DFT results

At the MACE-MPA-0+D3(BJ) (machine-learned potential) level, Ca1 I6 K1 Sb1 [P312] shows an elastic constant C44 of 5.60 GPa, a Poisson's ratio (Hill average) of 0.337, a longitudinal speed of sound in a polycrystal of 2.234 km/s, a transverse speed of sound in a polycrystal of 1.107 km/s and an elastic Debye temperature of 104.7 K.
At the MACE-MPA-0 (machine-learned potential) level, Pt1 Ta1 [P4/nmm] shows a lowest optical phonon at the zone centre (negative if imaginary) of 85.48 cm⁻¹.
At the TM level, neutral antisite Bi on the Ag sublattice (site 2 of 2) in Ag6 Bi1 Mg1 [P-6m2] (24-atom cell, from the pure elements) (remark: doubtful: it includes the strain energy of another functional's geometry) shows a formation energy of 0.15 eV.
At the PBEsol level, the (110) face of Mn2 Si1 W1 [Fm-3m] (8.1 Å film) shows a work function of 4.79 eV.
At the HSE06 level, Pb6Sn2TeS3Se4 [Cm] (remark: doubtful: it includes the strain energy of another functional's geometry) shows an energy of mixing from Pb3SnS2Se2 and Pb3SnTe2Se2 in the R-3m structure of 3.006 meV/atom.
According to r2SCAN, Al1 As2 Ca2 Ga1 O2 [Cm] has an electron effective mass of 0.30 electron masses.
At the PBEsol level, Fe3 Sc1 [R-3m] shows a density of states within about 0.4 eV of the Fermi level of 0.956 states/eV per atom, a spin polarisation near the Fermi level of -2.57 %, a shear modulus (Hill average) of 79.79 GPa, a Young's modulus (Hill average) of 206.3 GPa, an elastic constant C11 of 266.8 GPa and an elastic constant C12 of 96.44 GPa.
At the HSE12s level, LaOH [F-43m] shows a calculated smallest direct gap of 5.059 eV.
According to TM, Hg replacing Cd in Ba1 Cd4 Pt2 [P4$_{2}$/mnm] (1 in 16) (remark: doubtful: it includes the strain energy of another functional's geometry) has a substitution energy of 0.08 eV.
At the LDA level, the (001) face of Ir2 V1 [I4$_{1}$/amd] (17.3 Å film) (remark: doubtful: it includes the strain energy of another functional's geometry) shows a surface energy of 3.77 J/m².
At the r2SCAN level, Ge3 Mo4 V1 [I4/mcm] shows a lattice constant a of 9.815 Å, a lattice constant c of 4.882 Å, a density of 9.217 g/cm³, a mean distance to the nearest neighbour of 2.547 Å and a shortest distance between two atoms of 2.441 Å.
According to HISS+SOC, neutral antisite Te on the S sublattice in Ga1 In1 S1 Te1 [P-6m2] (32-atom cell) has a calculated gap between filled and empty levels of 0.145 eV.
At the r2SCAN level, Cs1 Li1 Pb1 Se2 [C2/m] shows an electron effective mass of 0.46 electron masses.
At the r2SCAN level, TaMnCo2 [Fm-3m] shows a formation energy of -0.31 eV per atom.
According to MACE-MPA-0 (machine-learned potential), the (100) face of B1 C1 U1 [Cmcm] (9.0 Å film) has a surface energy of 2.52 J/m².
At the HSE06 level, a neutral Ge vacancy in Sc3ZnAl3Ge2 [P31m] (27-atom cell, from the pure elements) (remark: doubtful: it includes the strain energy of another functional's geometry) shows a formation energy of 2.42 eV.